DFT results

rev-vdW-DF2 gives Ru(cyclo[C(CH2)CHCHCHCH]) adsorbed on Ru(0001) a shortest bond from adsorbate Ru to surface Ru of 2.40 Å, a nearest-neighbour C_ads–Ru_surf distance of 2.24 Å, a d_max(Ru-C) within the adsorbate of 2.28 Å and a max. C-C bond length (adsorbate) of 1.48 Å.